DFT results

According to r²SCAN, an ordered alloy with Zn on 1 of 16 Cu sites in Cu [Fm-3m] (neutral Cu15Zn cell of symmetry Im-3m, in tension along [110], other stresses relaxed) (remark: not checked against measurements; earlier instabilities weren't tested) has an ideal tensile strength σ_ideal at the first Cauchy stress maximum of 5.16 GPa, an ε_eng at peak tensile stress of 7.5 % and a change in ideal tensile strength relative to the pure host of -5.0 %.